A Ga atom (bonded to 4 O at 1.84 to 1.87 Å) in amorphous In-Ga-Zn oxide (In:Ga:Zn = 2:2:1) (defect-free, quenched sample 4) was studied in r2SCAN with semicore states (remark: such values missed their lab check; a learned potential made the glass), where its quadrupole coupling C_Q of ⁷¹Ga equals -10.9 MHz.
Within r²SCAN, a Ga atom (bonded to 4 O; 3.54 Å from the defect) at an O vacancy (charge +2; the missing O was bonded to 1 In, 1 Ga and 1 Zn; nearest metals Zn at 1.7 Å, In at 2.3 Å, Ga at 2.3 Å, Ga at 3.3 Å and Zn at 3.5 Å) in low-density amorphous InGaZnO4 (4.75 g/cm³) (remark: such values missed their lab check; a learned potential made the glass) is found to have a quadrupole coupling C_Q of ⁷¹Ga of -12.4 MHz and a field-gradient asymmetry η of 0.67.
Within HSE06 on r2SCAN geometries, a Ga atom (bonded to 4 O; 3.73 Å from the defect) at interstitial H (charge -1; as a hydroxyl; nearest metals Ga at 2.4 Å, Zn at 2.5 Å, Zn at 2.5 Å, Zn at 2.6 Å and Zn at 3.0 Å) in amorphous gallium zinc oxide with an atomic Ga:Zn ratio of 1:5 (remark: such values missed their lab check; a learned potential made the glass; it may ionize in a larger cell; metals trap two of the electrons, and in HSE06 such forms are almost never as stable as charge +1; includes a lasting rearrangement of the glass) is found to have a quadrupole coupling C_Q of ⁷¹Ga of -20.1 MHz.
A Ga atom (bonded to 4 O at 1.87 Å) in amorphous multicomponent oxide with In, Ga and Zn cations in a mole ratio of 1:3:2 (pristine structure from quench run 7) was studied in LAK on r2SCAN geometries (remark: such values missed their lab check; a learned potential made the glass), where its quadrupole coupling C_Q of ⁷¹Ga equals 34.9 MHz.